Computed values

[HSE06] (V_O + N) near the interface of amorphous SiO₂ with overlying monoclinic HfO₂(001), interface 1, 0.7 Å deep in the monoclinic HfO₂ (remark: one site in one model): total spin magnetic moment (q = +5) = 0.00 μ_B, distance from the N atom to its nearest bonded neighbor, O, in the +5 charge state = 1.210 Å, partial charge of the nitrogen atom from intrinsic atomic orbitals, charge state +5 = 0.38 e
[HSE06] B on Si's site with added H near the interface of nitrided SiO2 on 4H-SiC(11-20), 4H-SiC side, 1.9 Å from interface no. 1 (remark: one site in one model): total spin magnetic moment (q = +2) = 0.00 μ_B